Formula & Space group & Case & Theory & Remark & Density of states within about 0.4 eV of the Fermi level [states/eV per atom] \\
\hline
TiPtSe4 & P-3m1 & Sc substituting for Ti, 1 in 4 & GFN1-xTB (tight binding) & doubtful: it relaxed to a cell whose proportions differ from the given one's by over 8% & 0.950 \\